First-principles data

Crystal; Symmetry; Case; Theory; Remark; Result
PtS₂; No. 164; 2D slab, 2 layers thick; rev-vdW-DF2; -; ionization potential (IP) 5.8 eV
diamond (C); -; neutral native carbon interstitial, 54-atom supercell, elemental reference states; SevenNet-0 (machine-learned potential); -; energy of formation 6.5 eV
Ni2GaSb; Pmn21; (100) surface, 7.3 Å film; DFT (PBE); doubtful: it includes the strain energy of another functional's geometry; surface energy per unit area 1.1 J/m²
Mg₆SiGe₂; No. 71; substitutional antimony impurity at the germanium site, x_Sb = 25%; DFT (PBEsol); -; "unit-cell parameter a 4.534 angstrom; lattice constant b 6.427 angstrom; unit-cell parameter c 13.58 angstrom; ⟨d⟩ from the doped site to its 8 NNs 2.913 angstrom; ΔV/V (per-atom volumes) 3.102 %"
AlBAs₂ (112̄0); No. 160; 7.4 Å thick; DFT (PBEsol); -; electron affinity 4.5 eV
GaAl5N6; R3; neutral Al vacancy (site 3 of 3), 48-atom cell; DFT (r2SCAN); -; "total spin moment m_s of the cell 3 Bohr magnetons; maximum local spin moment 0.473 Bohr magnetons"
Hf₂S (101̄0); No. 194; 5.9 Å thick; DFT (PBE); -; "⟨d_NN⟩ 2.542 angstrom; slab thickness between the outermost nuclei 4.490 angstrom; minimum distance between any two atoms 2.511 angstrom"
SnSi₃C₂Ge₂; No. 156; substitutional indium impurity at the tin site, 1 out of 4; RPBE; doubtful: it includes the strain energy of another functional's geometry; substitution energy E_sub -0.3 eV